{"compound": "PbSnRh10", "space_group": "C2/m", "method": "PET-OMAD-S (machine-learned potential)", "shear modulus (Hill average) [GPa]": 103.8, "Young's modulus (Hill average) [GPa]": 270.2, "highest zone-centre vibration of the computed cell [cm⁻¹]": 232.3, "energy of mixing from Rh5Sn and Rh5Pb in the Cmmm structure [meV/atom]": 3.040, "Poisson's ratio (Hill average)": 0.301, "longitudinal speed of sound in a polycrystal [km/s]": 5.334}
{"compound": "InZrHf", "space_group": "P4/nmm", "method": "MACE-MPA-0 (machine-learned potential)", "shear modulus (Hill average) [GPa]": 27.87, "Young's modulus (Hill average) [GPa]": 76.20, "elastic constant C11 [GPa]": 114.7, "elastic constant C12 [GPa]": 100.5, "elastic constant C13 [GPa]": 62.70, "elastic constant C33 [GPa]": 182.6}
{"compound": "CoIr4", "space_group": "R-3m", "method": "PET-OMat-S (machine-learned potential)", "shear modulus (Hill average) [GPa]": 188.1, "Young's modulus (Hill average) [GPa]": 465.4, "elastic constant C11 [GPa]": 587.4, "elastic constant C12 [GPa]": 168.6, "elastic constant C13 [GPa]": 141.7, "elastic constant C33 [GPa]": 578.4}
{"compound": "Hf4NiZn", "space_group": "Cmmm", "method": "MACE-MPA-0 (machine-learned potential)", "shear modulus (Hill average) [GPa]": 48.86, "Young's modulus (Hill average) [GPa]": 127.9, "Poisson's ratio (Hill average)": 0.309, "longitudinal speed of sound in a polycrystal [km/s]": 3.799, "transverse speed of sound in a polycrystal [km/s]": 1.997, "elastic Debye temperature [K]": 249.5}
{"compound": "TaHfB4", "space_group": "Immm", "method": "MACE-MPA-0 (machine-learned potential)", "shear modulus (Hill average) [GPa]": 236.8, "Young's modulus (Hill average) [GPa]": 553.8, "Poisson's ratio (Hill average)": 0.170, "longitudinal speed of sound in a polycrystal [km/s]": 7.163, "transverse speed of sound in a polycrystal [km/s]": 4.518, "elastic Debye temperature [K]": 696.3}
{"compound": "InCuSTe", "space_group": "I2_12_12_1", "method": "r²SCAN", "shear modulus (Hill average) [GPa]": 23.23, "Young's modulus (Hill average) [GPa]": 61.61, "Poisson's ratio (Hill average)": 0.326, "longitudinal speed of sound in a polycrystal [km/s]": 4.046, "transverse speed of sound in a polycrystal [km/s]": 2.056}
{"compound": "Au3Na2KSbP", "space_group": "R3m", "method": "PBEsol", "shear modulus (Hill average) [GPa]": 14.09, "Young's modulus (Hill average) [GPa]": 36.83, "elastic constant C11 [GPa]": 49.88, "elastic constant C12 [GPa]": 22.91, "elastic constant C13 [GPa]": 21.58, "elastic constant C33 [GPa]": 54.15}
{"compound": "Pt5Ag3", "space_group": "Amm2", "method": "PBEsol", "shear modulus (Hill average) [GPa]": 57.51, "Young's modulus (Hill average) [GPa]": 158.1, "Poisson's ratio (Hill average)": 0.374, "longitudinal speed of sound in a polycrystal [km/s]": 4.068, "transverse speed of sound in a polycrystal [km/s]": 1.822, "elastic Debye temperature [K]": 245.1}
{"compound": "W2Mo2Si7Ge", "space_group": "I4mm", "method": "PET-OMat-S (machine-learned potential)", "shear modulus (Hill average) [GPa]": 155.3, "Young's modulus (Hill average) [GPa]": 371.2, "highest zone-centre vibration of the computed cell [cm⁻¹]": 421.6, "energy of mixing from WMoGe4 and WMoSi4 in the P4/mmm structure [meV/atom]": 11.76, "Poisson's ratio (Hill average)": 0.195, "longitudinal speed of sound in a polycrystal [km/s]": 7.032}
{"compound": "VCdInBr6", "space_group": "P312", "method": "SevenNet-l3i5 (machine-learned potential)", "shear modulus (Hill average) [GPa]": 7.00, "Young's modulus (Hill average) [GPa]": 18.32, "elastic constant C11 [GPa]": 33.25, "elastic constant C12 [GPa]": 16.38, "elastic constant C13 [GPa]": 9.12, "elastic constant C33 [GPa]": 18.01}
{"compound": "HfTiNbCu", "space_group": "P4mm", "method": "SevenNet-l3i5 (machine-learned potential)", "remark": "doubtful: it relaxed to a cell whose proportions differ from the given one's by over 8%", "shear modulus (Hill average) [GPa]": 30.75, "Young's modulus (Hill average) [GPa]": 85.59, "elastic constant C11 [GPa]": 171.7, "elastic constant C12 [GPa]": 109.0, "elastic constant C13 [GPa]": 120.8, "elastic constant C33 [GPa]": 142.0}
{"compound": "BiCdInBr2Cl4", "space_group": "C2", "method": "PET-OMAD-S (machine-learned potential)", "shear modulus (Hill average) [GPa]": 5.32, "Young's modulus (Hill average) [GPa]": 14.51, "highest zone-centre vibration of the computed cell [cm⁻¹]": 220.0, "energy of mixing from InCdBiCl6 and InCdBiBr6 in the P312 structure [meV/atom]": 0.780, "Poisson's ratio (Hill average)": 0.362, "longitudinal speed of sound in a polycrystal [km/s]": 2.411}
{"compound": "FrLuTe2", "space_group": "P63/mmc", "method": "PET-MAD-S 1.6+D3(BJ) (machine-learned potential)", "shear modulus (Hill average) [GPa]": 18.25, "Young's modulus (Hill average) [GPa]": 45.42, "elastic constant C11 [GPa]": 53.07, "elastic constant C12 [GPa]": 14.93, "elastic constant C13 [GPa]": 18.08, "elastic constant C33 [GPa]": 59.19}
{"compound": "MnMo2Ti", "space_group": "F-43m", "method": "MACE-MPA-0 (machine-learned potential)", "shear modulus (Hill average) [GPa]": 83.64, "Young's modulus (Hill average) [GPa]": 221.7, "elastic constant C11 [GPa]": 359.6, "elastic constant C12 [GPa]": 137.1, "elastic constant C44 [GPa]": 69.02, "Poisson's ratio (Hill average)": 0.325}
{"compound": "W2SrO6", "space_group": "C2/m", "method": "PBEsol", "shear modulus (Hill average) [GPa]": 48.40, "Young's modulus (Hill average) [GPa]": 126.6, "Poisson's ratio (Hill average)": 0.308, "longitudinal speed of sound in a polycrystal [km/s]": 4.875, "transverse speed of sound in a polycrystal [km/s]": 2.568}
{"compound": "Al2Ag3TaTi4", "space_group": "P4mm", "method": "MACE-MPA-0 (machine-learned potential)", "shear modulus (Hill average) [GPa]": 50.61, "Young's modulus (Hill average) [GPa]": 134.6, "elastic constant C11 [GPa]": 200.8, "elastic constant C12 [GPa]": 86.40, "elastic constant C13 [GPa]": 109.0, "elastic constant C33 [GPa]": 176.6}
{"compound": "NbTi2N3", "space_group": "I4/mmm", "method": "PET-OMAD-S (machine-learned potential)", "shear modulus (Hill average) [GPa]": 145.6, "Young's modulus (Hill average) [GPa]": 367.7, "elastic constant C11 [GPa]": 443.8, "elastic constant C12 [GPa]": 231.9, "elastic constant C13 [GPa]": 99.27, "elastic constant C33 [GPa]": 581.2}
{"compound": "Cd6S3Se2Te", "space_group": "R3m", "method": "PBEsol", "shear modulus (Hill average) [GPa]": 15.41, "Young's modulus (Hill average) [GPa]": 42.17, "elastic constant C11 [GPa]": 75.67, "elastic constant C12 [GPa]": 45.06, "elastic constant C13 [GPa]": 38.15, "elastic constant C33 [GPa]": 85.36}
{"compound": "ZnHgCdMgTe4", "space_group": "Pm", "method": "PET-MAD-S 1.6 (machine-learned potential)", "shear modulus (Hill average) [GPa]": 15.10, "Young's modulus (Hill average) [GPa]": 40.24, "highest zone-centre vibration of the computed cell [cm⁻¹]": 254.8, "energy of mixing from MgCd2ZnTe4 and MgHg2ZnTe4 in the Pmm2 structure [meV/atom]": 0.321, "Poisson's ratio (Hill average)": 0.332, "longitudinal speed of sound in a polycrystal [km/s]": 3.240}
{"compound": "SnMg2GeAs2P2", "space_group": "C2", "method": "PET-MAD-S 1.6 (machine-learned potential)", "shear modulus (Hill average) [GPa]": 27.22, "Young's modulus (Hill average) [GPa]": 70.58, "highest zone-centre vibration of the computed cell [cm⁻¹]": 351.9, "energy of mixing from Mg2SnGeP4 and Mg2SnGeAs4 in the I-4 structure [meV/atom]": 3.106, "Poisson's ratio (Hill average)": 0.297, "longitudinal speed of sound in a polycrystal [km/s]": 5.002}
{"compound": "CdFe2Y3", "space_group": "P4/mmm", "method": "HSE06", "remark": "doubtful", "shear modulus (Hill average) [GPa]": 34.66, "Young's modulus (Hill average) [GPa]": 86.75, "elastic constant C11 [GPa]": 87.47, "elastic constant C12 [GPa]": 48.37, "elastic constant C13 [GPa]": 42.46, "elastic constant C33 [GPa]": 82.71}
{"compound": "Ba2CaB2Se4O2", "space_group": "P-1", "method": "r²SCAN", "shear modulus (Hill average) [GPa]": 18.54, "Young's modulus (Hill average) [GPa]": 47.01, "Poisson's ratio (Hill average)": 0.268, "longitudinal speed of sound in a polycrystal [km/s]": 3.663, "transverse speed of sound in a polycrystal [km/s]": 2.063}
{"compound": "Hg7S3Te4", "space_group": "Imm2", "method": "PBEsol", "shear modulus (Hill average) [GPa]": 14.56, "Young's modulus (Hill average) [GPa]": 39.55, "Poisson's ratio (Hill average)": 0.358, "longitudinal speed of sound in a polycrystal [km/s]": 2.891, "transverse speed of sound in a polycrystal [km/s]": 1.358, "elastic Debye temperature [K]": 146.1}
{"compound": "Y6Sb3Te2Se", "space_group": "C2/m", "method": "MACE-MPA-0 (machine-learned potential)", "shear modulus (Hill average) [GPa]": 33.25, "Young's modulus (Hill average) [GPa]": 84.11, "highest zone-centre vibration of the computed cell [cm⁻¹]": 168.3, "energy of mixing from Y2SbTe and Y2SbSe in the P4/mmm structure [meV/atom]": -3.490, "Poisson's ratio (Hill average)": 0.265, "longitudinal speed of sound in a polycrystal [km/s]": 4.185}
{"compound": "ZnAg2SiSe3S", "space_group": "P1", "method": "PBEsol", "shear modulus (Hill average) [GPa]": 18.25, "Young's modulus (Hill average) [GPa]": 48.59, "highest zone-centre vibration of the computed cell [cm⁻¹]": 454.6, "energy of mixing from Ag2ZnSiSe4 and Ag2ZnSiS4 in the I-4 structure [meV/atom]": 2.290, "Poisson's ratio (Hill average)": 0.331, "longitudinal speed of sound in a polycrystal [km/s]": 3.673}
{"compound": "Ag2CaCl4", "space_group": "C2/m", "method": "MACE-MPA-0 (machine-learned potential)", "shear modulus (Hill average) [GPa]": 7.74, "Young's modulus (Hill average) [GPa]": 20.10, "Poisson's ratio (Hill average)": 0.298, "longitudinal speed of sound in a polycrystal [km/s]": 2.806, "transverse speed of sound in a polycrystal [km/s]": 1.504, "elastic Debye temperature [K]": 165.6}
{"compound": "Al4NiRh3", "space_group": "P4/mmm", "method": "MACE-MPA-0 (machine-learned potential)", "shear modulus (Hill average) [GPa]": 94.68, "Young's modulus (Hill average) [GPa]": 244.0, "elastic constant C11 [GPa]": 293.7, "elastic constant C12 [GPa]": 140.8, "elastic constant C13 [GPa]": 144.1, "elastic constant C33 [GPa]": 285.1}
{"compound": "GaMn2Si", "space_group": "P4/mmm", "method": "HSE06", "remark": "doubtful", "shear modulus (Hill average) [GPa]": 24.54, "Young's modulus (Hill average) [GPa]": 64.14, "elastic constant C11 [GPa]": 103.2, "elastic constant C12 [GPa]": 19.68, "elastic constant C13 [GPa]": 32.24, "elastic constant C33 [GPa]": 128.1}
{"compound": "BiNa3Sb2Te6", "space_group": "C2/m", "method": "PET-MAD-S 1.6 (machine-learned potential)", "shear modulus (Hill average) [GPa]": 17.38, "Young's modulus (Hill average) [GPa]": 43.40, "highest zone-centre vibration of the computed cell [cm⁻¹]": 152.6, "energy of mixing from NaBiTe2 and NaSbTe2 in the R-3m structure [meV/atom]": 0.161, "Poisson's ratio (Hill average)": 0.248, "longitudinal speed of sound in a polycrystal [km/s]": 3.064}
{"compound": "GaZnAgSe3", "space_group": "Cm", "method": "MACE-MPA-0 (machine-learned potential)", "shear modulus (Hill average) [GPa]": 17.98, "Young's modulus (Hill average) [GPa]": 48.12, "Poisson's ratio (Hill average)": 0.338, "longitudinal speed of sound in a polycrystal [km/s]": 3.732, "transverse speed of sound in a polycrystal [km/s]": 1.845, "elastic Debye temperature [K]": 210.5}
{"compound": "Pt8Ir3Co", "space_group": "C2/m", "method": "r²SCAN", "remark": "doubtful", "shear modulus (Hill average) [GPa]": 108.5, "Young's modulus (Hill average) [GPa]": 288.7, "highest zone-centre vibration of the computed cell [cm⁻¹]": 205.2, "energy of mixing from IrPt2 and CoPt2 in the Immm structure [meV/atom]": -22.61, "Poisson's ratio (Hill average)": 0.330, "longitudinal speed of sound in a polycrystal [km/s]": 4.557}
{"compound": "AlAuBa2O4", "space_group": "P4/mmm", "method": "PBEsol", "shear modulus (Hill average) [GPa]": 44.53, "Young's modulus (Hill average) [GPa]": 117.5, "elastic constant C11 [GPa]": 160.2, "elastic constant C12 [GPa]": 88.59, "elastic constant C13 [GPa]": 71.28}